A defect pair of substitutional nitrogen on the oxygen site and substitutional scandium on the hafnium site (N_O–Sc_Hf) in HZO (Pc, #7) (polar orthorhombic phase, Hf and Zr in alternate (001) planes, charge +2, on the O site with 2 Hf at 2.04 to 2.13 Å and 1 Zr at 2.17 Å, atom: Sc with 6 O at 2.01 to 2.25 Å and 1 N at 2.09 Å, part of the defect) was studied in r²SCAN ΔSCF (remark: such values missed their lab check, which had only other elements), where its ΔEB(Sc 2p) relative to Sc_Hf (q = -1) equals -0.34 eV, its initial-state contribution to the Sc 2p core-level shift relative to substitutional Sc on the Hf site in charge state -1 equals -0.31 eV and its final-state component of the Sc 2p CLS (vs. Sc_Hf with q = -1) equals -0.03 eV.